compound	symmetry	system	functional	remark	result
tetragonal P42/nmc Hf0.5Zr0.5O2 with Ga substituting 18.8% of the cation sites and charge-compensating vacancies on 4.69% of the O sites	-	stress-free, Hf13Zr13Ga6O61 SQS supercell, one configuration	r2SCAN+rVV10	not checked against measurements; the tetragonal cell is distorted, and is tetragonal only on average	Hill bulk modulus, BH 184 GPa; modulus of rigidity (Hill average) 73 GPa
a-In–Ga–Zn–O with cation ratio In:Ga:Zn = 5:1:6	-	O atom (bonded to 4 In; 3.10 Å from the defect) at an O vacancy holding two H (charge +2; as one H on metal and a hydroxyl; the missing O was bonded to 3 In; nearest metals In at 2.0 Å, In at 2.3 Å, In at 2.6 Å, In at 2.9 Å and In at 3.3 Å)	LAK on r2SCAN geometries	such values missed their lab check; a learned potential made the glass	¹⁷O quadrupole coupling constant (C_Q) 1.34 MHz
SiMe3Cl adsorbed on bare cubic TaN(100), distorted	-	coverage 0.65 per nm², intact	r2SCAN+rVV10	the thin slab distorts; the surface is metastable, as it has a lower form; at best metastable, as a reacted form is lower in r2SCAN+rVV10	Q_Bader(adsorbate), net -0.02 e; adsorbate-induced work-function shift, Δφ -0.73 eV
clean C54-TiSi2(001)	-	reaction [C6H6N]* + MoO2Cl2 → Cl* + [C6H6N]MoO2Cl* at a full inhibitor layer of aniline (bound by aniline → C6H6N* + H*; 4.5 per nm²), in-plane cell area 1.57 nm²	optB88-vdW//r2SCAN+rVV10	not checked against measurements; from a constrained structure, not a true saddle; the slab has a lower form; the top may be a constrained point on the way into the layer	transition-state level, with the zero of energy at the separated reactants 0.64 eV
Ir (iridium)	Fm-3m, No. 225	(111)[1-10] shear loading, all other σij = 0	DFT-r2SCAN	-	minimum phonon frequency over q-points commensurate with a small supercell at a shear strain of 10.5% (excluding acoustic modes at Γ, imaginary given as negative) 1.35 THz
H/Si(100)-(2×1) with H-Si-Si-H dimers	-	etch step (*O)2(*SiH)SiF + HF(g) → (*O)(*SiH)SiF2 + *OH (HF breaking the Si-O back bond; O inserted in two of its back bonds), A_cell = 1.18 nm²	r2SCAN+rVV10	its k-points omit Γ, so the gap may be too wide	highest occupied level of the slab relative to the vacuum level before reaction -5.54 eV; E_LUMO − E_vac of the slab before reaction -3.76 eV
CH3CN(ads) on Co(0001)	-	-	RPBE//rev-vdW-DF2	the same calculation in rev-vdW-DF2 missed its lab check on binding energies	ΔG_ads (harmonic approximation, 200 °C, 10 Pa) 0.54 eV; ΔG_ads (harmonic approximation, 300 °C, 10 Pa) 0.80 eV; ΔG_ads (harmonic approximation, 400 °C, 10 Pa) 1.05 eV
α-cristobalite SiO2(101) with 4.9 single silanols per nm²	-	band of the Hf-O stretch of OH bonded to Hf (the 3rd highest in wavenumber of 3 such; 2 modes per cell) at the reacting site before the step Hf-O-H* + ZrCl4 → Hf-O-ZrCl3* + HCl (earlier: HfCl4 binds at O-H and loses Cl as HCl, then H2O replaces the grafted group's Cl with OH, releasing HCl (three times)), 1.6 nm² cell	r2SCAN+rVV10	-	mean bond length ⟨r⟩ of the stretching bonds 2.013 Å; bond-parallel Cartesian force constant k∥ between the two bonded atoms 15.4 eV/Å²; contrib. of named motion to band 62 %
reaction Co(CO)3(NO)(g) + Al(CH3)3(g) → CoAl(s) + HCN(g) + 4 CO(g) + 2 H2(g) + CH4(g)	-	-	ωB97M(2) with measured sublimation enthalpies and rev-vdW-DF2's formation energy of the solid	the same calculation in ωB97M-V missed its lab check	ΔH_298K for the reaction 2.30 eV
zinc-blende GaP	F-43m	interstitial P, charge 0, spin 1/2, about Cs symmetry, nucleus: P with 4 Ga at 2.32 to 2.36 Å, 3.79 Å from the atom with the most spin, mean of 2 alike	DD-PBE0 on HSE06 geometries	-	spin density integrated over the atom's Voronoi cell 0.016 electrons
amorphous indium zinc oxide with an atomic In:Zn ratio of 1:3	-	In atom (bonded to 5 O; 2.78 Å from the defect) at interstitial H (charge +1; as a hydroxyl; nearest metals Zn at 2.2 Å, Zn at 2.3 Å, In at 2.7 Å, In at 2.8 Å and Zn at 2.9 Å)	LAK on r2SCAN geometries	such values missed their lab check, which had only other elements; a learned potential made the glass	¹¹⁵In NQCC (C_Q) -218 MHz
the gas-phase dissociative ionization e⁻ + OH → O + H⁺ + 2 e⁻	-	-	B2GP-PLYP-D3(BJ)//ωB97X-D3(BJ)	not checked against measurements	thermochemical threshold Eth(0 K) 17.85 eV
gas-phase reaction Al(C2H5)2Br → Al(C2H5) + CH3CH2Br	-	-	CCSD(T)//PBE0-D3(BJ)	not checked against measurements	ΔHr(T = 298 K) 313.5 kJ/mol
MoH2(cyclo[CCHCHCHCH])Cp adsorbed on Mo(321)	-	-	rev-vdW-DF2	some starts fell apart, so it may be short-lived	r(Mo–H) within the adsorbate 1.94 Å
pristine Cu(111)	-	isopropoxodimethylaluminium adsorbed on a full inhibitor layer of butanethiol (bound by BuSH → C4H9S* + ½ H2; 6.1 per nm²), in-plane cell area 1.48 nm²	rev-vdW-DF2//r2SCAN+rVV10	not checked against measurements	non-dissociative adsorption energy (negative if bound) -0.35 eV
reaction CoClBr(g) → CoBr(g) + Cl(g)	-	-	ωB97M-V//ωB97X-D3(BJ)	not checked against measurements	BDE(0 K) 4.09 eV
WAl5	P6322, No. 182	(10-12) surface plane, outer planes as cut: Al2/Al2/Al2/AlW at depths of 0.0/0.5/1.0/1.5 Å	rev-vdW-DF2	not checked against measurements	vacuum work function 4.65 eV
Mo dopant at the coincidence-site-lattice interface between Ru(0001) and two stacked graphene sheets	-	solute density one per 0.82 nm², 13:16 coincidence cell, 13.9° rotation, graphene strained by -1% and -1%	r2SCAN+rVV10	the same calculation in r2SCAN missed its lab check; an idealized interface, with no sites tried inside the graphene	change in Griffith work of interfacial separation per solute atom (Rice-Wang, negative if embrittling), solute on the ruthenium fracture surface 0.04 eV; segregation-induced change in ideal work of fracture per unit area, solute ending up on the Ru fracture surface 0.01 J m-2
gas-phase ligand exchange MoH2Cp2 + SiH2Cl2 → MoHCp2Cl + SiH3Cl	-	-	PBE0-D3(BJ)//ωB97X-D3(BJ)	not checked against measurements	singlet TS enthalpy relative to isolated reactants (T = 298 K) 123.3 kJ/mol
a-In–Ga–Zn–O with cation ratio In:Ga:Zn = 1:2:1	-	Zn atom (neighbours O at 1.88, 1.99, 2.05 and 2.10 Å; nearest metal Ga at 2.92 Å; 3.76 Å from the defect) at interstitial H (charge +1; as a hydroxyl; nearest metals Ga at 2.4 Å, Ga at 2.4 Å, Ga at 2.7 Å, Ga at 2.8 Å and Ga at 3.2 Å)	LAK on r2SCAN geometries	such values missed their lab check; a learned potential made the glass; includes a lasting rearrangement of the glass	⁶⁷Zn quadrupole coupling constant (C_Q) -22.8 MHz; electric field gradient asymmetry parameter 0.82
Ag-segregated Mo(001)/TiN(001) coincidence interface	-	0.79 nm² of interface per solute atom, surface cell ratio 8:9, relative rotation 45°, residual TiN strain -0.7% / -0.7%	DFT-PBEsol	not checked against measurements; an idealized interface, with no sites tried inside the TiN	energy change on moving the solute from a substitutional site in bulk Mo to the most stable segregation site -2.23 eV
RuAl (ruthenium monoaluminide)	Pm-3m, No. 221	[1-10] step on the (110) surface, stepped (2 2 -1) surface, 6.0 Å terraces separated by unreconstructed monolayer-high steps, edge termination favored by PBEsol at the middle of the chemical potential range, least coordinated site Al with 7 neighbors, 0.5 Al atoms per period above the bulk-plus-terrace count	DFT-PBEsol	such dipoles came out smaller than the few measured ones	step dipole moment per repeat unit (positive when it reduces the work function) 0.107 D
CuAl2 (copper dialuminide)	I4/mcm, No. 140	C_i-O_i defect pair, θ-phase supercell with 96 sites, d(C–O) = 4.82 Å, no host neighbors in common, C–Al CN = 4, O–Al CN = 4	DFT-r2SCAN	-	relaxation volume change ΔV_rel on pairing 0.2 Å3; max. displacement of a matrix atom 0.24 Å; q_Bader(C) -2.64 e; d_min(C-Al) 1.95 Å; q_Bader(O) -1.83 e; d_min(O-Al) 1.90 Å
O-precovered Ru(0001) (0.25 ML, hcp sites, 2×2)	-	Cl atom (in Cl4Si2; bonded to Si; one of 2 alike) of reacted Si2Cl6 (split into Cl4Si2 (on O and Ru) and 2 × Cl (on Ru)), surface concentration Γ = 0.99 nm⁻²	r2SCAN+rVV10	other products may be lower	Cl–Si bond length 2.07 Å; Δz above the uppermost heavy atom of the adsorbate-free surface 2.6 Å
a 5-layer stack of WSe2 in AbA BcB AbA BcB CaC stacking	-	sites lettered from the bottom, anions in capitals	DFT (LDA)	not checked against measurements	lattice constant set equal to that of the freestanding monolayer 3.252 Å; potential step (top vacuum minus bottom vacuum) -133.3 mV; out-of-plane dipole moment per unit area P_2D (positive upward) -1.180 pC/m
the gas-phase dissociation SiHClI → SiClI + H	-	-	r2SCAN-D4//ωB97X-D3(BJ)	not checked against measurements	BDE(0 K) 2.25 eV
H interstitial in an amorphous In-Ga mixed oxide (In:Ga = 1:1 by moles of metal)	-	-	HISS	a learned potential made the glass; not checked against measurements; some of its traps are shallow in r2SCAN, and may ionise in a larger cell	spread (σ) between samples of the ε(+1/-1) level, each charge at its own most stable site 0.21 eV
bare W(110) surface	-	surface W atom (bonded to 10 W, and to N of the adsorbate; 0.1 Å above the adsorbate-free surface's top heavy atom; one of 2 alike) beside reacted Sn(NMe2)4 (split into C4H12N2Sn (on W) and 2 × C2H6N (on W)), surface concentration Γ = 0.88 nm⁻²	r2SCAN ΔSCF on r2SCAN+rVV10 geometries	its lab check passed, but had no case like this; other products may be lower	W 4f7/2 core-electron binding energy (CEBE) from EF on a scale anchored to one measured line 31.20 eV; W 4f7/2 BE shift from the substrate signal -0.19 eV; initial-state component of the W 4f7/2 binding energy shift with respect to the substrate line -0.07 eV; final-state contribution to the W 4f7/2 core-level shift relative to the substrate peak -0.12 eV
splitting of surface-bound SiClF3 into surface-bound SiF3 and one chlorine adatom on the molybdenum/silicon-terminated (110) face of tetragonal MoSi2	-	-	rev-vdW-DF2	this method missed its lab check	activation barrier relative to the adsorbed reactant 0.36 eV; ETS − E(gas-phase reactant) -0.10 eV
amorphous silicon nitride with 20 at.% incorporated H (SiN:H, simulated as Si44N62H26)	-	reaction Si-H + HBr → Si-Br + H2 of one molecule with one Si-H bond, lowest among the bonds of this kind examined	r2SCAN+rVV10	this method missed its lab check on reaction energies; the glass is a bond-switching model	ΔEr (free gas + empty glass → reacted glass + free gaseous byproduct, < 0 if favorable) -1.20 eV
monolayer MoS2, with one top S in 16 missing	-	etch step Br2(g) → Br (held as an anion, near the surface but with no covalent bond to it) + Br (on 3 Mo) (Br2 breaking its Br-Br bond), 1.40 nm² cell	HSE06-D3(BJ)//r2SCAN+rVV10	not checked against measurements	reaction energy from separated reactants to product -2.41 eV
amorphous indium zinc oxide with an atomic In:Zn ratio of 2:1	-	Zn atom (bonded to 4 O at 1.90 to 2.10 Å), defect-free, melt-quenched sample 2	HSE06 on r2SCAN geometries	such values missed their lab check; a learned potential made the glass	⁶⁷Zn quadrupole coupling constant (C_Q) 20.3 MHz